Computed values

With GGA-PBEsol, we obtain for GaAlB2P4 in Amm2 a bulk modulus of 117 GPa.
Calculations on Zr₃Nb₃C₄ in C2, no. 5 with GGA-PBEsol yield a bulk modulus of 224 GPa.
With GGA-PBEsol, we obtain for silver thioarsenate in I-42m, no. 121 a bulk modulus of 65 GPa.
With GGA-PBEsol, we obtain for BaSr₃SSe₃ in Pmmm, no. 47 a bulk modulus of 46 GPa.